DFT results

Calculations on rhombohedral In₃Al₂F₉ in R3̄c, rhombohedral with r2SCAN meta-GGA yield an indium electric field gradient (Vzz) of 4.45 ×10²¹ V/m², an asymmetry parameter η of the In EFG tensor of 0.75, a size of the In NMR quadrupolar coupling CQ of 83.1 MHz, a highest NQR transition frequency for In of 13.2 MHz, an aluminum electric field gradient (Vzz) of 0.48 ×10²¹ V/m² and an asymmetry parameter η of the Al EFG tensor of 0.00.